Compound & Case & Functional & Remark & 0 K thermochemical threshold energy [eV] \\
\hline
gas-phase ion-pair formation e⁻ + Hmmp → (CH3)2COH⁺ + CH2OMe⁻ (rearranged) + e⁻ & parent molecule: 1-methoxy-2-methyl-2-propanol & ωB97M-V//ωB97X-D3(BJ) & not checked against measurements & 7.80 \\
the gas-phase dissociative electron attachment e⁻ + CoF2 → CoF⁻ + F & - & r2SCAN-D4//ωB97X-D3(BJ) & not checked against measurements & 3.78 \\
gas-phase EI fragmentation pathway MoO2Cl2(AsH3) + e⁻ → MoOCl2(AsH3) + O⁺ + 2e⁻ & - & PBE0-D3(BJ)//ωB97X-D3(BJ) & not checked against measurements; a ground state's spin is unsure & 19.26 \\
gas-phase dissociative electron attachment e⁻ + ZrCl4(PMe3) → ZrCl3(PMe3) + Cl⁻ & - & ωB97M-V//ωB97X-D3(BJ) & not checked against measurements & 1.05 \\
the gas-phase dissociative electron attachment e⁻ + SiF2ClBr → SiF2Cl + Br⁻ & - & ωB97M-V//ωB97X-D3(BJ) & not checked against measurements & 0.91 \\
gas-phase dissociative ionization e⁻ + CuCp(PMe3) → CuCp + PMe3⁺ + 2 e⁻ & - & r2SCAN-D4//ωB97X-D3(BJ) & not checked against measurements & 10.16 \\
formation of the NbF3⁺/O⁻ ion pair in electron collisions with free NbOF3 molecules & - & CCSD(T)//ωB97X-D3(BJ) & not checked against measurements; some of this molecule's thresholds have a large triples correction & 14.82 \\
gas-phase dissociative ionization e⁻ + InCl(OMe) → In(OMe)⁺ + Cl + 2 e⁻ & - & r2SCAN-D4//ωB97X-D3(BJ) & not checked against measurements & 10.47 \\
gas-phase dissociative electron attachment e⁻ + Mo(EtCp)2H2 → Mo(EtCp)H2 + EtCp⁻ & - & r2SCAN-D4//ωB97X-D3(BJ) & not checked against measurements & 3.15 \\
gas-phase DEA reaction SbCl2(SH) + e⁻ → SbCl(SH) + Cl⁻ & - & CCSD(T)//ωB97X-D3(BJ) & not checked against measurements & -0.19 \\
the gas-phase dissociative ionization e⁻ + ZrF3(OH) → ZrF3⁺ + OH + 2 e⁻ & - & B2GP-PLYP-D3(BJ)//ωB97X-D3(BJ) & not checked against measurements & 13.50 \\
AuCl⁻ + NH3 channel of dissociative attachment to AuCl(NH3) in the gas phase & - & PBE0-D3(BJ)//ωB97X-D3(BJ) & not checked against measurements & -0.13 \\
the gas-phase dissociative ionization e⁻ + Pd(allyl)(NH2) → Pd(allyl)⁺ + NH2 + 2 e⁻ & - & PBE0-D3(BJ)//ωB97X-D3(BJ) & not checked against measurements & 9.20 \\
gas-phase electron–HCHO collision process yielding the CH2⁺ fragment ion, a neutral O atom and 2 free electrons & - & PBE0-D3(BJ)//ωB97X-D3(BJ) & not checked against measurements & 17.96 \\
gas-phase ion-pair formation e⁻ + SiCl2(NMe3) → SiCl2⁻ + NMe3⁺ + e⁻ & - & B2GP-PLYP-D3(BJ)//ωB97X-D3(BJ) & not checked against measurements & 7.75 \\
gas-phase dissociative ionization e⁻ + NiH(acac) → NiH⁺ + acac + 2 e⁻ & acac: acetylacetonato & PBE0-D3(BJ)//ωB97X-D3(BJ) & not checked against measurements & 12.05 \\